bare amorphous InGaZnO4, surface Zn atom (bonded to 4 O; 1.4 Å below the adsorbate-free surface's top heavy atom) beside reacted SiH2I2 (split into H2ISi (on O) and I (on Zn)), coverage 0.86 per nm² | PBEsol ΔSCF on r2SCAN+rVV10 geometries (remark: its lab check passed, but had no case like this; one small patch, and a learned potential made the glass; its calibration, in a metal, may not carry over; other products may be lower) | Zn 2p3/2 XPS binding energy referred to the vacuum level of the surface before adsorption and calibrated to a single measured peak: 1027.19 eV